Calculated properties

- intermetallic Ba2AuBi in Fm-3m: r2SCAN+rVV10 bulk over shear modulus 2.02, longitudinal sound speed 2.70 km/s, transverse sound speed 1.48 km/s, mean sound speed 1.65 km/s, Debye temperature 149 K, minimum lattice thermal conductivity 0.29 W/(m K)
- AgInTeSe in R3m: r2SCAN+rVV10 bulk over shear modulus 5.72, longitudinal sound speed 3.18 km/s, transverse sound speed 1.20 km/s, mean sound speed 1.36 km/s, Debye temperature 129 K, minimum lattice thermal conductivity 0.32 W/(m K)
- NaCaB5O9 in P21/c: r2SCAN bulk over shear modulus 1.87, longitudinal sound speed 6.22 km/s, transverse sound speed 3.48 km/s, mean sound speed 3.87 km/s, Debye temperature 530 K, minimum lattice thermal conductivity 1.6 W/(m K)
- intermetallic La2Pd5Ag in I4/mmm: r2SCAN (remark: metallic, and in good metals electrons carry most of the heat) bulk over shear modulus 2.45, longitudinal sound speed 4.14 km/s, transverse sound speed 2.13 km/s, mean sound speed 2.38 km/s, Debye temperature 266 K, minimum lattice thermal conductivity 0.66 W/(m K)